Calculations on the reaction of adsorbed NiCl$_{2}$ with adsorbed hydrogen to form adsorbed NiCl and adsorbed HCl on Ni/Si-terminated NiSi(111) carrying 2.6 preadsorbed H atoms per nm² (1.16 nm² cell) with harmonic transition-state theory on RPBE//rev-vdW-DF2 (remark: the layer rearranges into a higher form than its reference, and a lower one may exist; it may split as it lands; the barrier may be too low, as DFT didn't follow the whole path) yield a log10 of the forward rate constant in s⁻¹ (200 °C, per site at unit coverages) of 2.9, a log10 of the forward rate constant in s⁻¹ (300 °C, per site at unit coverages) of 4.8 and a log10 of the forward rate constant in s⁻¹ (400 °C, per site at unit coverages) of 6.1.

With harmonic transition-state theory on rev-vdW-DF2, we obtain for the elementary step CH$_{3}$OH* → CH$_{2}$OH* + H* on C$_{6}$H$_{6}$-covered Mo(110) with 1.7 preadsorbed C$_{6}$H$_{6}$ per nm² (1.75 nm² cell) (remark: this method missed its lab check on clean surfaces' barriers) a log10 of the forward rate constant in s⁻¹ (200 °C) of 6.7, a log10 of the forward rate constant in s⁻¹ (300 °C) of 7.7, a log10 of the forward rate constant in s⁻¹ (400 °C) of 8.3 and a log10 of the backward rate constant in s⁻¹ (300 °C, per site at unit coverages) of 1.9.

Calculations on loss of the acetylacetonate ligand from Al(acac)Cl2* giving AlCl2* + acac* on Al-terminated NiAl(100) (acac: acetylacetonate) with harmonic transition-state theory on RPBE//rev-vdW-DF2 (remark: an adsorbate has partly split; DFT didn't follow the whole path) yield a log10 of the forward rate constant in s⁻¹ (200 °C) of 7.6, a log10 of the forward rate constant in s⁻¹ (300 °C) of 8.6 and a log10 of the forward rate constant in s⁻¹ (400 °C) of 9.4.

Calculations on the reaction SiH2I2* → SiH2I* + I* on Si-terminated PtSi(011) (axes b < a < c) precovered with 3.8 CH3 per nm² (1.58 nm² cell) with harmonic transition-state theory on rev-vdW-DF2 (remark: this method missed its lab check on clean surfaces' barriers) yield a log10 of the forward rate constant in s⁻¹ (200 °C) of 11.6, a log10 of the forward rate constant in s⁻¹ (300 °C) of 11.8, a log10 of the forward rate constant in s⁻¹ (400 °C) of 11.9, a log10 of the backward rate constant in s⁻¹ (300 °C, per site at unit coverages) of -2.0 and a log10 of the reaction probability per collision from the gas (300 °C, if the layer doesn't block it) of -0.5.

Calculations on the reaction Ir(cyclo[CCHCHCHCH])(CH2CHCHCH2)* → Ir(CH2CHCHCH2)* + cyclo[CCHCHCHCH]* on Ir(111) with harmonic transition-state theory on rev-vdW-DF2 (remark: this method missed its lab check on barriers; an adsorbate's ring lies on the surface, and has nearly left its metal; the saddle has no imaginary mode on a rigid slab) yield a log10 of the forward rate constant in s⁻¹ (200 °C) of 1.1, a log10 of the forward rate constant in s⁻¹ (300 °C) of 3.3 and a log10 of the forward rate constant in s⁻¹ (400 °C) of 4.8.

Calculations on the reaction Al(dmap)I* → AlI* + dmap* on Al-terminated Ni2Al3(10-11) (dmap: 1-dimethylamino-2-propoxide) with harmonic transition-state theory on optB88-vdW//rev-vdW-DF2 (remark: the same calculation in rev-vdW-DF2 missed its lab check on barriers; DFT didn't follow the whole path) yield a log10 of the forward rate constant in s⁻¹ (200 °C) of 3.7, a log10 of the forward rate constant in s⁻¹ (300 °C) of 5.3, a log10 of the forward rate constant in s⁻¹ (400 °C) of 6.5 and a log10 of the backward rate constant in s⁻¹ (300 °C, per site at unit coverages) of 5.8.

With harmonic transition-state theory on optB88-vdW//rev-vdW-DF2, we obtain for the reaction Co(CH2CHCH2)(CO)2* → Co(CH2CHCH2)(CO)* + CO* on Co/Si-terminated CoSi2(110) (remark: the same calculation in rev-vdW-DF2 missed its lab check on barriers; the saddle is mainly another motion than the bond's breaking) a log10 of the forward rate constant in s⁻¹ (200 °C) of 7.3, a log10 of the forward rate constant in s⁻¹ (300 °C) of 8.2, a log10 of the forward rate constant in s⁻¹ (400 °C) of 8.9 and a log10 of the backward rate constant in s⁻¹ (300 °C, per site at unit coverages) of 5.4.

Calculations on the surface step SiH$_{2}$OC(CH$_{3}$)(CHC(CH$_{3}$)(O))* → SiHOC(CH$_{3}$)(CHC(CH$_{3}$)(O))* + H* on the Pt(111) surface with harmonic transition-state theory on r2SCAN+rVV10//rev-vdW-DF2 (remark: the same calculation in rev-vdW-DF2 missed its lab check on barriers; the saddle is mainly another motion than the bond's breaking) yield a log10 of the forward rate constant in s⁻¹ (200 °C) of 12.5, a log10 of the forward rate constant in s⁻¹ (300 °C) of 12.6, a log10 of the forward rate constant in s⁻¹ (400 °C) of 12.6 and a log10 of the backward rate constant in s⁻¹ (300 °C, per site at unit coverages) of 0.8.

Calculations on the reaction Ru(C6H6)* → Ru* + C6H6* on Ru(10-11) with harmonic transition-state theory on optB88-vdW//rev-vdW-DF2 (remark: the same calculation in rev-vdW-DF2 missed its lab check on barriers; an adsorbate's ring lies on the surface, and has nearly left its metal; an earlier saddle may be higher) yield a log10 of the forward rate constant in s⁻¹ (200 °C) of 11.4, a log10 of the forward rate constant in s⁻¹ (300 °C) of 11.7 and a log10 of the forward rate constant in s⁻¹ (400 °C) of 11.9.

Calculations on the reaction Cu(P(CH3)3)(Cp)* + O* → Cu(P(CH3)3)* + cyclo[CH(O)CHCHCHCH]* on Cu(111) with harmonic transition-state theory on r2SCAN+rVV10//rev-vdW-DF2 (remark: the same calculation in rev-vdW-DF2 missed its lab check on barriers; only an estimate, as no saddle converged) yield a log10 of the forward rate constant in s⁻¹ (200 °C, per site at unit coverages) of 5.2, a log10 of the forward rate constant in s⁻¹ (300 °C, per site at unit coverages) of 6.4, a log10 of the forward rate constant in s⁻¹ (400 °C, per site at unit coverages) of 7.2 and a log10 of the backward rate constant in s⁻¹ (300 °C, per site at unit coverages) of 11.7.

Calculations on the surface reaction H$_{2}$O(ads) + O(ads) → 2 OH(ads) on Hf/N-terminated HfN(100) with harmonic transition-state theory on optB88-vdW//rev-vdW-DF2 (remark: the same calculation in rev-vdW-DF2 missed its lab check on barriers) yield a log10 of the forward rate constant in s⁻¹ (200 °C, per site at unit coverages) of 9.5, a log10 of the forward rate constant in s⁻¹ (300 °C, per site at unit coverages) of 10.0, a log10 of the forward rate constant in s⁻¹ (400 °C, per site at unit coverages) of 10.3 and a log10 of the backward rate constant in s⁻¹ (300 °C, per site at unit coverages) of -4.6.

Calculations on the reaction Rh(C2H4)2(acac)* → Rh(C2H4)(acac)* + C2H4* on Rh(111) precovered with 11.4 Al per nm² (1.57 nm² cell, acac: acetylacetonate) with harmonic transition-state theory on rev-vdW-DF2 (remark: this method missed its lab check on clean surfaces' barriers; the surface itself rearranges; it may split as it lands; the layer has a lower arrangement that the search missed; the barrier may be far too high, as the path may not begin at the reactant's lowest pose; the search may have missed a lower arrangement of the layer; may be too fast, as any rise to the separated fragments isn't counted) yield a log10 of the forward rate constant in s⁻¹ (200 °C) of 0.9, a log10 of the forward rate constant in s⁻¹ (300 °C) of 3.2 and a log10 of the forward rate constant in s⁻¹ (400 °C) of 4.9.

With harmonic transition-state theory on r2SCAN+rVV10//rev-vdW-DF2, we obtain for the decomposition CHCHCC* → C$_{2}$H$_{2}$* + C2* on Si/Ti-terminated C54-structured TiSi$_{2}$(131) (axes a < b < c) (remark: the same calculation in rev-vdW-DF2 missed its lab check on barriers) a log10 of the forward rate constant in s⁻¹ (200 °C) of -4.8, a log10 of the forward rate constant in s⁻¹ (300 °C) of -1.6, a log10 of the forward rate constant in s⁻¹ (400 °C) of 0.7 and a log10 of the backward rate constant in s⁻¹ (300 °C, per site at unit coverages) of -2.8.

Calculations on the surface reaction CH$_{3}$OH* → CH$_{3}$O* + H* over η2-CuAl(001) (Al/Cu termination, b < c < a setting) with harmonic transition-state theory on rev-vdW-DF2 (remark: this method missed its lab check on barriers) yield a log10 of the forward rate constant in s⁻¹ (200 °C) of 9.9, a log10 of the forward rate constant in s⁻¹ (300 °C) of 10.3, a log10 of the forward rate constant in s⁻¹ (400 °C) of 10.7, a log10 of the backward rate constant in s⁻¹ (300 °C, per site at unit coverages) of 2.6 and a log10 of the reaction probability per collision from the gas (300 °C) of 0.0.

Calculations on SiHCH3* dissociation to SiCH3* and H* on Mo/Si-terminated t-MoSi2(110) with harmonic transition-state theory on r2SCAN+rVV10//rev-vdW-DF2 (remark: the same calculation in rev-vdW-DF2 missed its lab check on barriers; no saddle was found on the path) yield a log10 of the forward rate constant in s⁻¹ (200 °C) of 12.5, a log10 of the forward rate constant in s⁻¹ (300 °C) of 12.9, a log10 of the forward rate constant in s⁻¹ (400 °C) of 13.1 and a log10 of the backward rate constant in s⁻¹ (300 °C, per site at unit coverages) of 13.1.

Calculations on the reaction Me-amd* → CH3NC(CH3)NCH2* + H* on Sc/Si-terminated ScSi(010) (axes c < a < b) (Me-amd: N,N'-dimethylacetamidinate) with harmonic transition-state theory on optB88-vdW//rev-vdW-DF2 (remark: the same calculation in rev-vdW-DF2 missed its lab check on barriers) yield a log10 of the forward rate constant in s⁻¹ (200 °C) of -0.7, a log10 of the forward rate constant in s⁻¹ (300 °C) of 1.7, a log10 of the forward rate constant in s⁻¹ (400 °C) of 3.4 and a log10 of the backward rate constant in s⁻¹ (300 °C, per site at unit coverages) of 4.4.

With harmonic transition-state theory on rev-vdW-DF2, we obtain for the reaction TiF2* → TiF* + F* on Al-terminated γ-TiAl(110) precovered with 17.5 Al per nm² (1.37 nm² cell) (remark: this method missed its lab check on clean surfaces' barriers) a log10 of the forward rate constant in s⁻¹ (200 °C) of 7.0, a log10 of the forward rate constant in s⁻¹ (300 °C) of 8.1, a log10 of the forward rate constant in s⁻¹ (400 °C) of 8.8 and a log10 of the backward rate constant in s⁻¹ (300 °C, per site at unit coverages) of 8.7.

With harmonic transition-state theory on r2SCAN+rVV10//rev-vdW-DF2, we obtain for the reaction Hf(CH2)(CH3)Cp2* → Hf(CH3)Cp2* + CH2* on Si-terminated HfSi(210) (axes b < c < a) (remark: the same calculation in rev-vdW-DF2 missed its lab check on barriers) a log10 of the forward rate constant in s⁻¹ (200 °C) of 3.0, a log10 of the forward rate constant in s⁻¹ (300 °C) of 4.8, a log10 of the forward rate constant in s⁻¹ (400 °C) of 6.0 and a log10 of the backward rate constant in s⁻¹ (300 °C, per site at unit coverages) of 2.9.

Calculations on the reaction SiF2I* → SiF2* + I* on Si-terminated Mo5Si3(110) with harmonic transition-state theory on rev-vdW-DF2 (remark: this method missed its lab check on barriers) yield a log10 of the forward rate constant in s⁻¹ (200 °C) of 9.9, a log10 of the forward rate constant in s⁻¹ (300 °C) of 10.4, a log10 of the forward rate constant in s⁻¹ (400 °C) of 10.7 and a log10 of the backward rate constant in s⁻¹ (300 °C, per site at unit coverages) of 1.2.

With harmonic transition-state theory on RPBE//rev-vdW-DF2, we obtain for the reaction SiH3CH3* → SiH2CH3* + H* on Si-terminated IrSi(011) (axes b < a < c) precovered with 4.4 PF3 per nm² (1.57 nm² cell) (remark: the reactant is unbound in this method, so this means little) a log10 of the forward rate constant in s⁻¹ (200 °C) of 1.9, a log10 of the forward rate constant in s⁻¹ (300 °C) of 3.4 and a log10 of the forward rate constant in s⁻¹ (400 °C) of 4.5.

Calculations on H$_{2}$* → 2 H* on Si-terminated NiSi$_{2}$(111) at 13.0 Si nm⁻² precoverage (1.15 nm² cell) with harmonic transition-state theory on rev-vdW-DF2 (remark: this method missed its lab check on clean surfaces' barriers; the surface itself rearranges) yield a log10 of the forward rate constant in s⁻¹ (200 °C) of 4.3, a log10 of the forward rate constant in s⁻¹ (300 °C) of 5.3, a log10 of the forward rate constant in s⁻¹ (400 °C) of 6.0, a log10 of the backward rate constant in s⁻¹ (300 °C, per site at unit coverages) of 3.5 and a log10 of the reaction probability per collision from the gas (300 °C) of -6.4.

Calculations on the reaction Si2H6* → 2 SiH3* on Co/Si-terminated CoSi(100) precovered with 4.3 PF3 per nm² (1.17 nm² cell) with harmonic transition-state theory on rev-vdW-DF2 (remark: this method missed its lab check on clean surfaces' barriers; the barrier may be too high, as the path starts above the reactants' lowest state; a lower path, on which other bonds change too, may exist) yield a log10 of the forward rate constant in s⁻¹ (200 °C) of -7.5, a log10 of the forward rate constant in s⁻¹ (300 °C) of -4.2, a log10 of the forward rate constant in s⁻¹ (400 °C) of -1.9, a log10 of the backward rate constant in s⁻¹ (300 °C, per site at unit coverages) of -9.9 and a log10 of the reaction probability per collision from the gas (300 °C, if the layer doesn't block it) of -11.5.

With harmonic transition-state theory on rev-vdW-DF2, we obtain for Al(N(CH$_{3}$)$_{2}$)Br* -> AlBr* + N(CH$_{3}$)$_{2}$* on D023-ZrAl$_{3}$(110), Al terminated (remark: this method missed its lab check on barriers) a log10 of the forward rate constant in s⁻¹ (200 °C) of 4.0, a log10 of the forward rate constant in s⁻¹ (300 °C) of 5.7, a log10 of the forward rate constant in s⁻¹ (400 °C) of 6.9 and a log10 of the backward rate constant in s⁻¹ (300 °C, per site at unit coverages) of 6.9.

Calculations on the reaction Ru(EtCp)2* → Ru(cyclo[C(CHCH3)CHCHCHCH])(EtCp)* + H* on Al-terminated RuAl(100) precovered with 14.9 Al per nm² (1.61 nm² cell) with harmonic transition-state theory on RPBE//rev-vdW-DF2 (remark: the barrier may be too high, as the path starts above the reactants' lowest state; the layer is metastable; only an estimate, as no saddle converged; may be too fast, as any rise to the separated fragments isn't counted; the reactant is unbound in this method, so this means little) yield a log10 of the forward rate constant in s⁻¹ (200 °C) of -3.8, a log10 of the forward rate constant in s⁻¹ (300 °C) of -0.9 and a log10 of the forward rate constant in s⁻¹ (400 °C) of 1.1.